Simulation summary

initially bare Si(100), with buckled dimers (p(2×2)), then modified (added H: 5.1 per nm²), recoil ejection of H from the surface, kick along the outward normal to the H atom, which has 1 H-Si bond to the surface and is outermost, 1.18 nm² cell at 0 K by RPBE on r2SCAN geometries (remark: the same calculation in r2SCAN missed its lab check on differences between elements' cohesive energies) -> rigid dissociation energy for loss of neutral H (no atoms relaxed) 3.35 eV
Si0.5Ge0.5(100), with OH on each dimer's Si and H on its Ge, on alternate sides of the row, recoil ejection of Si(OH) from the surface, kick along the outward normal to the group Si(OH) as a whole, which has 2 Si-Ge and 1 Si-Si bonds to the surface and whose Si lies 2.13 Å below the highest atom, 1.22 nm² cell at 0 K by RPBE on r2SCAN geometries (remark: not checked against measurements) -> unrelaxed removal energy of neutral Si(OH) (all atoms fixed) 5.09 eV
hydroxylated monoclinic HfO2(001), with 7.6 bridging OH per nm², then modified (OH replaced by Br: 5.7 per nm²), recoil ejection of HfBr from the surface, kick along the outward normal to the group HfBr as a whole with ligands that it shared with its neighbours, which has 4 Hf-O, 1 Hf-Br and 1 Br-Hf bonds to the surface and whose Hf lies 2.67 Å below the highest atom, 1.06 nm² cell at 0 K by r2SCAN (remark: not checked against measurements) -> unrelaxed removal energy of neutral HfBr (all atoms fixed) 18.73 eV
F/Al(110) at a coverage of 8.9 atoms/nm², recoil ejection of AlF from the surface, kick along the outward normal to the group AlF as a whole with ligands that it shared with its neighbours, which has 7 Al-Al and 1 F-Al bonds to the surface and whose Al lies 4.31 Å below the highest atom, 0.90 nm² cell at 0 K by PBEsol on r2SCAN geometries (remark: the same calculation in r2SCAN missed its lab check on differences between elements' cohesive energies) -> unrelaxed removal energy of neutral AlF (all atoms fixed) 4.34 eV